DFT results

CoPdAs (space group F-43m) / SOGGA / incompressibility 185 GPa
Cs2Rb2BeAsP (space group R3m) / HSE06 / incompressibility 15 GPa